Computed values

With a learned potential, quasi-harmonic to first order, on a structure that the potential relaxed and DFT didn't, we obtain for BaCd4As12 (Im-3) a mean linear thermal expansion at 300 K by a learned potential of 12.6 10⁻⁶/K, a mean linear thermal expansion from 300 to 1000 K by a learned potential of 12.9 10⁻⁶/K, a mean Grüneisen parameter at 300 K by a learned potential of 1.36, a thermal pressure coefficient at 300 K by a learned potential of 2.31 MPa/K, a thermal expansion along a at 300 K by a learned potential of 12.6 10⁻⁶/K and a thermal expansion along b at 300 K by a learned potential of 12.6 10⁻⁶/K.

Calculations on ordered MoGa0.5Al0.5B (Amm2) with r2SCAN yield a formation energy of -0.4 eV/atom.